Computed values

When SrCa3Ir2Au2In8 (Cm) is calculated with r²SCAN, the mean distance from Sr to its 13 nearest neighbours is 3.433 Å and the mean distance from Ca to its 13 nearest neighbours is 3.371 Å.